compound; case; functional; remark; ¹⁷O QCC (C_Q) [MHz]
reduced-density amorphous InGaZnO4 (ρ = 4.75 g cm⁻³); "O atom (bonded to 2 In and 1 Ga; 3.42 Å from the defect) at interstitial H (charge +1; as a hydroxyl; nearest metals Zn at 2.6 Å, In at 2.6 Å, In at 2.7 Å, Ga at 3.3 Å and Ga at 3.6 Å)"; LAK on r2SCAN geometries; "such values missed their lab check; a learned potential made the glass; includes a lasting rearrangement of the glass"; 5.76